First-principles data

LaLi2KP2 (space group #164) by PBEsol → formation energy per atom -0.90 eV atom⁻¹
Al2CuIrRu2 (space group #22) by SCAN+rVV10 → formation energy per atom -0.20 eV atom⁻¹
NbAg3Se2Te2 (space group #35) by optB88-vdW (remark: doubtful: it includes the strain energy of another functional's geometry) → formation energy per atom -0.28 eV atom⁻¹
Ti3GeO8 (space group Pmmm) by PBEsol → formation energy per atom -2.77 eV atom⁻¹
AlLaSe2 (space group #4) by HSE06 → formation energy per atom -1.50 eV atom⁻¹
ZnSn4Te5 (space group #79) by PBEsol → formation energy per atom -0.25 eV atom⁻¹
La2PSe (space group #123) by PET-OMat-S (machine-learned potential) → formation energy per atom -1.84 eV atom⁻¹
AlGa3BN5 (space group #160) by PET-MAD-S 1.6 (machine-learned potential) → formation energy per atom -0.77 eV atom⁻¹
IrLiTl2Cl6 (space group #87) by LDA (remark: doubtful: it includes the strain energy of another functional's geometry) → formation energy per atom -1.10 eV atom⁻¹
Hf5Ni (space group P4/mmm) by LDA (remark: doubtful: it includes the strain energy of another functional's geometry) → formation energy per atom -0.11 eV atom⁻¹
In3GaAlSb5 (space group Cm) by BLYP → formation energy per atom -0.26 eV atom⁻¹
Au2Cs3I (space group #71) by vdW-DF3-opt1 → formation energy per atom -0.78 eV atom⁻¹
AlInBeSeS3 (space group #1) by mBEEF → formation energy per atom -0.98 eV atom⁻¹
NbLa2KO6 (space group #12) by PBEsol → formation energy per atom -3.09 eV atom⁻¹
hexagonal CaH2, started as P63/mmc by SCAN+rVV10 → formation energy per atom -0.64 eV atom⁻¹; vs experiment: CaH2 (Pnma): formation enthalpy -186.2 kJ/mol (298 K)
CdHgO2 (space group P63/mmc) by PBEsol → formation energy per atom -0.73 eV atom⁻¹
Ir2VMo (space group #123) by optB86b-vdW → formation energy per atom -0.41 eV atom⁻¹
Ta3NbCr2 (space group P4/mmm) by r2SCAN+rVV10 → formation energy per atom 0.08 eV atom⁻¹
Zn3BeS2Se2 (space group #38) by PBEsol → formation energy per atom -0.76 eV atom⁻¹
BiInO4 (space group #65) by HSE06 → formation energy per atom -1.09 eV atom⁻¹
CoCuCrS4 (space group P222) by LDA (remark: doubtful) → formation energy per atom -0.52 eV atom⁻¹
LiCsSe (space group #187) by RPA@r2SCAN → formation energy per atom -1.36 eV atom⁻¹
LaAsO4 (space group #141) by HSE06 → formation energy per atom -2.50 eV atom⁻¹; vs experiment: LaAsO4 (P21/c): formation enthalpy -1556.9 kJ/mol (298 K)
Zn3Mg2Se3TeS (space group #8) by OFR2 (remark: doubtful: it includes the strain energy of another functional's geometry) → formation energy per atom -0.91 eV atom⁻¹
TiCu3Al2 (space group P4/mmm) by PET-OMat-S (machine-learned potential) → formation energy per atom -0.22 eV atom⁻¹
RhIr2Ta3Zr6 (space group #65) by PET-MAD-S 1.6 (machine-learned potential) → formation energy per atom -0.40 eV atom⁻¹
TiPtGe (space group P63mc) by HSE06 → formation energy per atom -0.91 eV atom⁻¹
Ca6La3SrBaK (space group #107) by optB86b-vdW (remark: doubtful: it includes the strain energy of another functional's geometry) → formation energy per atom 0.14 eV atom⁻¹
Ag2HgSnS2Se2 (space group Fmm2) by PET-OMAD-S (machine-learned potential) → formation energy per atom -0.22 eV atom⁻¹
InGa5P6 (space group Pmm2) by LDA (remark: doubtful: it includes the strain energy of another functional's geometry) → formation energy per atom -0.35 eV atom⁻¹
Pd2V (space group #71) by HSE06 → formation energy per atom -0.33 eV atom⁻¹
Na3SeO4F (space group P-43m) by SevenNet-0 (machine-learned potential) → formation energy per atom -1.65 eV atom⁻¹